First-principles data

| compound | space group | method | remark | highest phonon wavenumber at q = 0 (without LO–TO splitting) [cm^-1] |
|---|---|---|---|---|
| Ni2NBr | P3m1 | LDA | without LO-TO splitting | 681 |